Ba₃LaSi₈ (space group Cmmm) by DFT (r2SCAN) => density of states within about 0.4 eV of the Fermi energy 0.509 states/eV per atom
Sr₃MgFe₂O₆ (space group P4/mmm) by DFT (PBE) => density of states within about 0.4 eV of the Fermi energy 0.285 states/eV per atom, spin polarisation near the Fermi level -67.39 %, largest local magnetic moment (spin contribution) 3.114 Bohr magnetons
Ru₅Si₃ (space group Pbam), +1.6% (001) biaxial strain by DFT (PBEsol) (remark: doubtful: the average over energy may be far from the value at the Fermi level itself, and can even change the other way) => density of states within about 0.4 eV of the Fermi energy 0.743 states/eV per atom
ScFe₃Pt₃P₄ (space group Amm2), spin-restricted by DFT (r2SCAN) => density of states within about 0.4 eV of the Fermi energy 0.540 states/eV per atom
TaCr₅N₆ (space group P6̄m2), under biaxial strain of +3% in the (0001) plane, other dimensions fixed by DFT (PBE) => density of states within about 0.4 eV of the Fermi energy 0.777 states/eV per atom, strain energy 34.56 meV atom⁻¹, mean in-plane normal stress in the tension-positive convention 20.11 GPa
HfWC (space group Pnma) by DFT (PBEsol) => density of states within about 0.4 eV of the Fermi energy 0.411 states/eV per atom
NbWSe₄ (space group C2/m), +1% (100) biaxial strain by PBE+D3(BJ) (remark: doubtful) => density of states within about 0.4 eV of the Fermi energy 0.458 states/eV per atom
CrS₂ (space group Fd3̄m), spin-restricted by DFT (r2SCAN) => density of states within about 0.4 eV of the Fermi energy 0.909 states/eV per atom